First-principles data

Formula & Symmetry & Theory & Bulk modulus [GPa] \\
\hline
Mn3Fe6Ir3Ga4 & Cm & r²SCAN & 159 \\